NbV3O10 (P1, no. 1), at p = 3 GPa by r2SCAN => distance from vanadium to the furthest atom in its first coordination sphere 2.056 Å, ΔV/V0 -3.377 %
TiVRh (P2/c, no. 13), under biaxial strain of +1.5% in the (001) plane by r2SCAN => distance from vanadium to the furthest atom in its first coordination sphere 3.339 Å, lattice strain perpendicular to the (001) planes -1.489 %